Computed values

[harmonic transition-state theory on r2SCAN+rVV10//rev-vdW-DF2] conversion of Al(N(CH3)2)3 and RuCl2(CO)3 into Al(N(CH3)2)3Cl and RuCl(CO)3 (all adsorbed) on the aluminum-terminated (100) face of RuAl (remark: the same calculation in rev-vdW-DF2 missed its lab check on barriers; close to its periodic image, so may depend on the cell's size; further bonds break past the saddle): log10 of the forward rate coefficient in s⁻¹ per surface site at 200 °C, for unit coverages of the reactants = -0.9, log10 of the forward rate coefficient in s⁻¹ per surface site at 300 °C, for unit coverages of the reactants = 1.3, log10 of the forward rate coefficient in s⁻¹ per surface site at 400 °C, for unit coverages of the reactants = 2.8, log10 of the reverse rate coefficient in s⁻¹ per surface site at 300 °C, for unit coverages of the reacting species = -4.8
[harmonic transition-state theory on RPBE//rev-vdW-DF2] the reaction Ru(chd)(CO)3* → Ru(CO)3* + chd* on Ru(0001) precovered with 1.3 chd per nm², 1.59 nm² cell, chd: 1,3-cyclohexadiene (remark: the search may have missed a lower arrangement of the layer; may be too fast, as any rise to the separated fragments isn't counted): decadic logarithm of the forward rate coefficient in s⁻¹ at 200 °C = -1.0, decadic logarithm of the forward rate coefficient in s⁻¹ at 300 °C = 1.7, decadic logarithm of the forward rate coefficient in s⁻¹ at 400 °C = 3.7, log10(s_r) at 300 °C, with s_r the reactive sticking coefficient without blocking by the layer = -11.8
[harmonic transition-state theory on rev-vdW-DF2] the reaction Ir(acac)* → Ir* + acac* on Al/Ir-terminated IrAl(110), acac: acetylacetonate (remark: this method missed its lab check on barriers; the saddle is mainly another motion than the bond's breaking): decadic logarithm of the forward rate coefficient in s⁻¹ at 200 °C = 1.4, decadic logarithm of the forward rate coefficient in s⁻¹ at 300 °C = 3.4, decadic logarithm of the forward rate coefficient in s⁻¹ at 400 °C = 4.8, log10 of the reverse rate coefficient in s⁻¹ per surface site at 300 °C, for unit coverages of the reacting species = 4.4
[harmonic transition-state theory on optB88-vdW//rev-vdW-DF2] H-transfer step from adsorbed CH3CHO to the Ir(111) surface, CH3CHO* → CH3CO* + H* (remark: the same calculation in rev-vdW-DF2 missed its lab check on barriers; the saddle is mainly another motion than the bond's breaking): decadic logarithm of the forward rate coefficient in s⁻¹ at 200 °C = 11.6, decadic logarithm of the forward rate coefficient in s⁻¹ at 300 °C = 11.8, decadic logarithm of the forward rate coefficient in s⁻¹ at 400 °C = 11.9, log10 of the reverse rate coefficient in s⁻¹ per surface site at 300 °C, for unit coverages of the reacting species = 2.5, log10 of the probability of reaction per surface impingement from the gas at 300 °C = 0.0